beta-Si3N4, complex formed by Ge at the Si position and an interstitial H atom, total spin moment of 1 μB in the 0 charge state and 0 μB in the -1 charge state by HSE06 (remark: it has rearranged away from the named sites; one charge is never the lowest (negative U); such values missed their lab check) -> luminescence band width at 0 K for capture of an electron by the defect with charge 0 0.59 eV, FWHM at 0 K of the luminescence from hole capture by a centre of charge -1 0.52 eV